When the reaction OH* + AcOH → OAc* + H2O (surface group's replacement) on α-cristobalite SiO₂(101) surface with 4.9 single silanol groups/nm² (1.63 nm² supercell) is calculated with rev-vdW-DF2//r²SCAN+rVV10 (remark: not checked against measurements), the reactant E_ad (negative for exothermic adsorption) is -0.91 eV, the reaction energy with reactants and products at infinite separation is 0.02 eV, the energy change on going from infinitely separated reactants to surface-bound products, before any desorb is -0.40 eV and the energy cost of releasing the product molecule from the surface into the gas phase is 0.42 eV.